Ni1 Ta2 V3 [R$\bar{3}$m, #166] | r2SCAN meta-GGA | a 4.903 Å | cell parameter along the c axis 12.41 Å | ρ$_{calc}$ 11.06 g cm⁻³ | average nearest-neighbor distance 2.600 Å
ordered In$_{0.75}$Ga$_{0.25}$P [P3m1, #156] | r2SCAN meta-GGA | a 4.086 Å | cell parameter along the c axis 13.49 Å | ρ$_{calc}$ 4.581 g cm⁻³ | average nearest-neighbor distance 2.481 Å
Ba1 Br1 Lu1 O6 [P312, #149], under an applied pressure of 3 GPa | r2SCAN meta-GGA | a 5.391 Å | cell parameter along the c axis 5.409 Å | ρ$_{calc}$ 5.956 g cm⁻³ | average nearest-neighbor distance 1.929 Å | min. O–1NN distance 1.789 Å | d$_{max}$ from O to its first coordination shell 1.789 Å
Sb1 Sc2 Te1 [P4/mmm, #123] | GGA-PBEsol | a 4.107 Å | cell parameter along the c axis 5.798 Å | ρ$_{calc}$ 5.761 g cm⁻³ | average nearest-neighbor distance 2.899 Å
O6 Ti2 Zr1 [Cm, #8], under an applied pressure of 5 GPa | r2SCAN meta-GGA | a 9.745 Å | unit-cell parameter b 3.623 Å | cell parameter along the c axis 6.569 Å | ρ$_{calc}$ 4.639 g cm⁻³ | average nearest-neighbor distance 1.873 Å | min. Zr–1NN distance 2.041 Å [measured: O6 Ti2 Zr1 (srilankite, Pbcn) at ambient pressure: density = 4.77 g/cm³]
Al4 Co1 Pt2 [R$\bar{3}$m, #166], (0001) plane strained biaxially by +1.2% | r2SCAN meta-GGA | a 4.219 Å | cell parameter along the c axis 20.14 Å | ρ$_{calc}$ 8.935 g cm⁻³ | average nearest-neighbor distance 2.536 Å | min. Co–1NN distance 2.554 Å | d$_{max}$ from Co to its first coordination shell 2.931 Å
Ag2 Mg1 Se4 Si1 [I$\bar{4}$2m, #121], under uniaxial strain of +3% in the [001] direction | HSE06 hybrid DFT | a 5.715 Å | cell parameter along the c axis 12.51 Å | ρ$_{calc}$ 4.745 g cm⁻³ | average nearest-neighbor distance 2.428 Å | min. Se–1NN distance 2.291 Å | d$_{max}$ from Se to its first coordination shell 2.677 Å
Al1 In1 S4 Zn1 [I$\bar{4}$, #82] | r2SCAN meta-GGA | a 5.525 Å | cell parameter along the c axis 10.42 Å | ρ$_{calc}$ 3.503 g cm⁻³ | average nearest-neighbor distance 2.302 Å | min. Zn–1NN distance 2.344 Å | d$_{max}$ from Zn to its first coordination shell 2.344 Å